Calculated properties

hydroxylated α-cristobalite SiO2(101) (single silanols, 4.9 OH/nm²), band of the antisymmetric deformation of CH3 bonded to N (the lower in wavenumber of 2 such; one mode per cell) at the reacting site before the step O-Hf(NEtMe)(OH)2* + H2O → O-Hf(OH)3* + HNEtMe (earlier: Hf(NEtMe)4 binds at O-H and loses NEtMe as HNEtMe, then H2O replaces the grafted group's NEtMe with OH, releasing HNEtMe (twice)), 1.6 nm² cell / r2SCAN+rVV10 (remark: such values missed their lab check in r2SCAN+rVV10) / harmonic frequency: 1460 cm⁻¹ / harmonic freq. (deuterated, H → D): 1049 cm⁻¹